Calculations on neutral V_Ag (site 3 of 4) in Ag5In2Sn [Pmmm] (32-atom supercell, elemental reference states) with PBEsol yield an energy of formation of 0.4 eV.

Calculations on a neutral Ag-on-Sb antisite in Ba3AgSb2O9 [P-3m1] (45-atom cell, from the pure elements) with r2SCAN (remark: doubtful: a missing or small moment may come from starting with too little spin, or none) yield an energy of formation of 5.1 eV.

With r2SCAN, we obtain for neutral V_In (site 2 of 4) in ordered In0.8Al0.2N [Cm] (30-atom supercell, elemental reference states) an energy of formation of 6.3 eV.

Calculations on a neutral Ni-on-Al antisite in NiCu2Al4 [I4/mmm] (28-atom cell, from the pure elements) with PBEsol yield an energy of formation of 0.3 eV.